Calculated properties

When Ru<sub>2</sub>PtCoSi<sub>5</sub> in P3m1 is calculated with LDA, the density of states within about 0.2 eV of the Fermi level is 0.438 states/eV per atom.
When CuPtCe<sub>2</sub>Mg<sub>4</sub> in Amm2 (+2.25% shear strain between [100] and [010]) is calculated with mBEEF, the density of states within about 0.2 eV of the Fermi level is 0.746 states/eV per atom, the spin polarisation near the Fermi level is 36.84 % and the largest spin moment on one atom is 1.039 μB.
When TiTe<sub>3</sub>Se in Ama2 (on the lattice of HfTe3Se) is calculated with HSE06, the density of states within about 0.2 eV of the Fermi level is 0.097 states/eV per atom.
We ran N12 on NiPtFe<sub>3</sub>Mn<sub>3</sub> in P4mm (remark: doubtful) and found that its density of states within about 0.2 eV of the Fermi level is 1.198 states/eV per atom, its spin polarisation near the Fermi level is -3.52 % and its largest spin moment on one atom is 1.980 μB.
We ran r2SCAN on VB<sub>4</sub> in Immm (on the lattice of NbB4) and found that its density of states within about 0.2 eV of the Fermi level is 0.373 states/eV per atom.
When CdSnS<sub>2</sub> in P-3m1 (on the lattice of SnHgS2) is calculated with LDA+SOC, the density of states within about 0.2 eV of the Fermi level is 0.193 states/eV per atom and the mean Fermi velocity is 4.086 10⁵ m/s.
We ran r2SCAN on Sn<sub>3</sub>Pd<sub>2</sub>Hf<sub>3</sub> in P-62m and found that its density of states within about 0.2 eV of the Fermi level is 0.483 states/eV per atom.
We ran MS-PBEl on BiCu<sub>2</sub> in P6<sub>3</sub>/mmc and found that its density of states within about 0.2 eV of the Fermi level is 0.370 states/eV per atom.
We ran AM05 on Au<sub>2</sub>Ag<sub>2</sub>Pt in Cm and found that its density of states within about 0.2 eV of the Fermi level is 0.311 states/eV per atom.
We ran PBEsol on In<sub>2</sub>PSb in P-4m2 (at 6 GPa) and found that its density of states within about 0.2 eV of the Fermi level is 0.367 states/eV per atom and its mean Fermi velocity is 10.27 10⁵ m/s.
When Mo<sub>5</sub>Nb<sub>2</sub> in I4/mmm (-1.6% uniaxial strain along [110]) is calculated with SG4, the density of states within about 0.2 eV of the Fermi level is 0.537 states/eV per atom.
We ran PBEsol on Pd<sub>2</sub>CoTi<sub>3</sub>Ge<sub>3</sub> in Amm2 and found that its density of states within about 0.2 eV of the Fermi level is 0.821 states/eV per atom.